According to RPBE on rescaled PBEsol geometries, the nickel impurity atom on the (111) facet of Rh (space group Fm-3m) (unreconstructed, with the B step (close-packed, with a triangular microfacet), on the vicinal (332) surface with terraces 12.3 Å wide, one Ni per 8.0 Å of step, with Ni in place of a step-edge Rh atom) has a Ni site moment, m(Ni) of 0.4 Bohr magnetons.